First-principles data

- Na2MnGeSe4 [I-4]: r2SCAN+rVV10 mean Bader effective charge QB of Na 0.86 e, mean Bader effective charge QB of Mn 1.12 e, mean Bader effective charge QB of Ge 1.07 e, mean Bader effective charge QB of Se -0.98 e
- GaPuF6 [Fm-3m, #225]: r2SCAN+U mean Bader effective charge QB of Ga 2.24 e, mean Bader effective charge QB of Pu 2.39 e, mean Bader effective charge QB of F -0.77 e
- NaMg2(SeO3)2(OH) [Pnma, #62]: DFT (r2SCAN) mean Bader effective charge QB of Na 0.89 e, mean Bader effective charge QB of Mg 1.77 e, mean Bader effective charge QB of H 0.59 e, mean Bader effective charge QB of Se 2.05 e, mean Bader effective charge QB of O -1.30 e
- Ti3Fe2Sn3 [P-62m, #189]: DFT (r2SCAN) mean Bader effective charge QB of Ti 1.18 e, mean Bader effective charge QB of Fe -0.87 e, mean Bader effective charge QB of Sn -0.60 e